r2SCAN+rVV10 predicts that Sc<sub>2</sub>SbTe (P6<sub>3</sub>/mmc) has a per-axis rms displacement of Sc atoms from equilibrium at 298 K of 0.095 angstrom, a per-axis rms displacement of Sb atoms from equilibrium at 298 K of 0.085 angstrom and a per-axis rms displacement of Te atoms from equilibrium at 298 K of 0.084 angstrom.